diamond cubic Si (Fd-3m), Ge on Si's site next to interstitial Co, charge +1, spin 1, about C2v symmetry, nucleus: Si with 4 Si at 2.36 to 2.39 Å and 1 Co at 2.73 Å, 2.73 Å from the atom with the most spin by HSE (remark: the isotropic part lacks core polarization) → ²⁹Si isotropic hyperfine coupling constant -7.19 MHz, ²⁹Si dipolar hyperfine coupling T (A∥ = a_iso + 2T) 0.67 MHz